Simulation summary

At the DFT (PBEsol) level, a single W atom adsorbed on a pseudomorphic Pd bilayer on Cu(100) (remark: not checked against measurements; the adatom is metastable, as it's lower once it enters or rearranges the surface; it may sink or react before it hops; the adatom is partly embedded, or the surface buckles under it; the added element's arrangement is assumed) shows a surface migration energy by the hopping mechanism, easiest direction of 0.879 eV. At the r2SCAN+rVV10 level, a single Zn adatom on Ir(100) (remark: this method missed its lab check on barriers) shows a surface migration energy by the hopping mechanism, easiest direction of 0.761 eV. According to RPBE, a single Y adatom on the adsorbate-free Ti-terminated TiN(111) face (remark: the same calculation in r2SCAN+rVV10 missed its lab check on barriers; the program warned about an electronic state; the slab's magnetism may be an artefact) has a surface migration energy by the hopping mechanism, easiest direction of 0.062 eV. At the RPBE level, a single Ge adatom on W(211) (remark: the same calculation in r2SCAN+rVV10 missed its lab check on barriers) shows a surface migration energy by the hopping mechanism, easiest direction of 0.426 eV and an Ea for hopping along the second-fastest diffusion direction of 1.343 eV. At the RPBE level, a lone cobalt adatom on a pseudomorphic Re monolayer film on Ru(0001) (remark: not checked against measurements; the added element's arrangement is assumed) shows a surface migration energy by the hopping mechanism, easiest direction of 0.277 eV.